DFT results

Compound, Space group, Case, Theory, Remark, Highest Γ-point phonon frequency [cm⁻¹]
Ba2ScO3F, P4/nmm, on the lattice of Ba2YO3F, r2SCAN, without LO-TO splitting, 596
ScAgGa, P-6m2, +1.5% uniaxial strain along [1-100], PET-MAD-S 1.6 (machine-learned potential), without LO-TO splitting, 204
Ta2Ni3Rh, R-3m, -, HSE06, without LO-TO splitting, 399
hexagonal trisodium phosphide, -, -, PBEsol, without LO-TO splitting, 235